Task: estimate the r²SCAN-D4//ωB97X-D3(BJ) result for the gas-phase dissociative ionization e⁻ + Zr(tBu)Cl3 → Zr(tBu)Cl2 + Cl⁺ + 2 e⁻ (remark: not checked against measurements).
Answer: thermodynamic threshold energy at 0 K 18.09 eV

Q: What does PBE0-D3(BJ)//ωB97X-D3(BJ) give for F⁻ production by DEA to gas-phase IrHF3 with IrHF2 as the neutral fragment (remark: not checked against measurements)?
A: The thermodynamic threshold energy at 0 K is -0.42 eV.

Task: estimate the B2GP-PLYP-D3(BJ)//ωB97X-D3(BJ) result for the gas-phase dissociative electron attachment e⁻ + SiCl(NMe2) → Si(NMe2)⁻ + Cl (remark: not checked against measurements; a ground state's spin is unsure).
Answer: thermodynamic threshold energy at 0 K 4.38 eV

Q: What does B2GP-PLYP-D3(BJ)//ωB97X-D3(BJ) give for dissociative electron attachment to gas-phase GaH(OH) producing GaH⁻ and OH (remark: not checked against measurements)?
A: The thermodynamic threshold energy at 0 K is 2.91 eV.

Task: estimate the r²SCAN-D4//ωB97X-D3(BJ) result for O⁻ production by DEA to gas-phase CH2FO with CH2F as the neutral fragment (parent molecule: fluoromethoxy radical) (remark: not checked against measurements).
Answer: thermodynamic threshold energy at 0 K 2.98 eV

Q: What does ωB97M-V//ωB97X-D3(BJ) give for the gas-phase dissociative electron attachment e⁻ + IrCp(CO)(PMe3) → Ir(CO)(PMe3) + Cp⁻ (remark: not checked against measurements)?
A: The thermodynamic threshold energy at 0 K is 2.17 eV.

Task: estimate the r²SCAN-D4//ωB97X-D3(BJ) result for dissociative electron capture by gaseous CHClBr to give CHBr⁻ and atomic chlorine (remark: not checked against measurements).
Answer: thermodynamic threshold energy at 0 K 2.27 eV

Q: What does B2GP-PLYP-D3(BJ)//ωB97X-D3(BJ) give for the gas-phase dissociative electron attachment e⁻ + AlH(iPr) → AlH + iPr⁻ (remark: not checked against measurements)?
A: The thermodynamic threshold energy at 0 K is 1.88 eV.